TiMnRhPb [F-43m]
functional: MACE-MPA-0 (machine-learned potential)
shear modulus (VRH average): 35.78 GPa
Hill Young's modulus EH: 97.70 GPa
c11: 136.1 GPa
c12: 113.0 GPa
c44: 72.78 GPa
ν (Hill average): 0.365

hexagonal Zr4SbC2As [P-6m2]
functional: PET-OMAD-S (machine-learned potential)
shear modulus (VRH average): 83.40 GPa
Hill Young's modulus EH: 210.4 GPa
c11: 225.1 GPa
c12: 95.10 GPa
c13: 107.1 GPa
c33: 257.1 GPa

rhombohedral scandium gallium oxide (ScGaO3) [R32]
functional: PET-MAD-S 1.6 (machine-learned potential)
shear modulus (VRH average): 89.65 GPa
Hill Young's modulus EH: 234.6 GPa
c11: 350.0 GPa
c12: 164.8 GPa
c13: 128.7 GPa
c33: 302.3 GPa

cubic ordered Zr3Sn0.5Si0.5 [Pm-3]
functional: SevenNet-l3i5 (machine-learned potential)
shear modulus (VRH average): 42.91 GPa
Hill Young's modulus EH: 115.8 GPa
highest Gamma-point phonon wavenumber of the calculated cell: 245.3 1/cm
mixing energy relative to Zr3Si and Zr3Sn in the Pm-3n structure: 5.246 meV per atom
ν (Hill average): 0.349
isotropic aggregate VP: 5.185 km s⁻¹

triclinic ordered TaAs1.25P0.75 [P1]
functional: PBEsol
shear modulus (VRH average): 110.7 GPa
Hill Young's modulus EH: 269.2 GPa
highest Gamma-point phonon wavenumber of the calculated cell: 371.7 1/cm
mixing energy relative to TaAs2 and TaP2 in the C2/m structure: 14.00 meV per atom
ν (Hill average): 0.216
isotropic aggregate VP: 5.590 km s⁻¹

monoclinic In3Al2NAs4 [Cm]
functional: MACE-MPA-0 (machine-learned potential)
shear modulus (VRH average): 26.74 GPa
Hill Young's modulus EH: 70.87 GPa
highest Gamma-point phonon wavenumber of the calculated cell: 613.4 1/cm
mixing energy relative to In5NAs4 and Al5NAs4 in the Imm2 structure: 4.727 meV per atom
ν (Hill average): 0.325
theoretical Vickers hardness (Hv, empirical model): 4.037 GPa

monoclinic PdKRbBr3Cl [Pm]
functional: PBEsol
shear modulus (VRH average): 6.93 GPa
Hill Young's modulus EH: 17.44 GPa
highest Gamma-point phonon wavenumber of the calculated cell: 307.0 1/cm
mixing energy relative to RbKPdBr4 and RbKPdCl4 in the Pmmm structure: 0.933 meV per atom
ν (Hill average): 0.259
isotropic aggregate VP: 2.436 km s⁻¹

cubic calcium gallium oxide (Ca3GaO) [Pm-3m]
functional: MACE-MPA-0 (machine-learned potential)
shear modulus (VRH average): 30.84 GPa
Hill Young's modulus EH: 77.53 GPa
c11: 76.94 GPa
c12: 41.31 GPa
c44: 44.53 GPa
ν (Hill average): 0.257

tetragonal beryllium copper scandium telluride (Be2CuScTe4) [I-42m]
functional: PET-OMat-S (machine-learned potential)
shear modulus (VRH average): 15.75 GPa
Hill Young's modulus EH: 42.67 GPa
c11: 61.39 GPa
c12: 37.64 GPa
c13: 42.26 GPa
c33: 81.41 GPa

orthorhombic magnesium molybdenum arsenide (Mg3MoAs4) [Pmn21]
functional: PET-OMAD-S (machine-learned potential)
shear modulus (VRH average): 7.01 GPa
Hill Young's modulus EH: 20.07 GPa
ν (Hill average): 0.431
isotropic aggregate VP: 3.911 km s⁻¹
vt (polycrystal): 1.365 km s⁻¹
elastic-constant Debye temperature TD: 156.3 K

orthorhombic intermetallic MoAu3 [Pmmn]
functional: PET-OMat-S (machine-learned potential)
shear modulus (VRH average): 43.52 GPa
Hill Young's modulus EH: 120.2 GPa
ν (Hill average): 0.381
isotropic aggregate VP: 3.701 km s⁻¹
vt (polycrystal): 1.625 km s⁻¹
elastic-constant Debye temperature TD: 211.2 K

TiRhP [F-43m]
functional: PET-OMat-S (machine-learned potential)
shear modulus (VRH average): 53.01 GPa
Hill Young's modulus EH: 143.9 GPa
c11: 209.2 GPa
c12: 148.2 GPa
c44: 76.73 GPa
ν (Hill average): 0.358

cubic titanium platinum silicide (TiPtSi) [F-43m]
functional: PET-OMAD-S (machine-learned potential)
shear modulus (VRH average): 68.31 GPa
Hill Young's modulus EH: 181.8 GPa
E − E(Pnma): 91.04 meV per atom
ν (Hill average): 0.331
isotropic aggregate VP: 5.471 km s⁻¹
vt (polycrystal): 2.750 km s⁻¹

trigonal intermetallic Mo3Cu2Al3 [P3m1]
functional: PET-OMat-S (machine-learned potential)
shear modulus (VRH average): 48.15 GPa
Hill Young's modulus EH: 129.4 GPa
c11: 212.8 GPa
c12: 141.5 GPa
c13: 66.39 GPa
c33: 267.2 GPa

rhombohedral SrNaSeCl [R3m]
functional: PBEsol
shear modulus (VRH average): 11.01 GPa
Hill Young's modulus EH: 28.62 GPa
c11: 51.15 GPa
c12: 18.70 GPa
c13: 14.10 GPa

orthorhombic intermetallic TaPt2 [Immm]
functional: PET-MAD-S 1.6 (machine-learned potential)
shear modulus (VRH average): 104.8 GPa
Hill Young's modulus EH: 271.1 GPa
ν (Hill average): 0.294
isotropic aggregate VP: 4.239 km s⁻¹
vt (polycrystal): 2.290 km s⁻¹
elastic-constant Debye temperature TD: 303.1 K